First-principles data

When a Be$_{Al}$ center (6-fold site) in Cu$_2$Al$_3$ (P$\bar{3}$m1) (1 in 18) is calculated with r2SCAN meta-GGA, the DOS within ~0.4 eV of E$_F$ is 0.232 states/eV per atom.
When an Ag$_{Sn}$ center in L12 Ni$_3$Sn (Pm$\bar{3}$m) (1 in 8) is calculated with HSE06 hybrid DFT, the DOS within ~0.4 eV of E$_F$ is 0.645 states/eV per atom.
When a S$_{B}$ center in MoAlB$_4$ (Immm) (1 in 16) is calculated with SCAN+rVV10, the DOS within ~0.4 eV of E$_F$ is 0.248 states/eV per atom.
We ran GGA-PBEsol on SrPd$_4$Ag (F$\bar{4}$3m) and found that its DOS within ~0.4 eV of E$_F$ is 0.606 states/eV per atom.
We ran HSE03 on Au substituting for Ti (15-fold site) in Ti5Ge3 (P63/mcm) (1 in 20) and found that its DOS within ~0.4 eV of E$_F$ is 0.495 states/eV per atom.
We ran GGA-PBEsol on a Te$_{Mo}$ center in cubic perovskite BaMoO$_3$ (Pm$\bar{3}$m) (1 in 8) and found that its DOS within ~0.4 eV of E$_F$ is 0.359 states/eV per atom.
When a S$_{P}$ center in ZrIrP (Pnma) (1 in 8) is calculated with r2SCAN meta-GGA, the DOS within ~0.4 eV of E$_F$ is 0.282 states/eV per atom.
When a Cs$_{Ba}$ center (9-fold site) in Ba$_3$SrPt$_2$O$_9$ (P$\bar{3}$m1) (1 in 6) is calculated with GGA-PBEsol, the DOS within ~0.4 eV of E$_F$ is 0.664 states/eV per atom.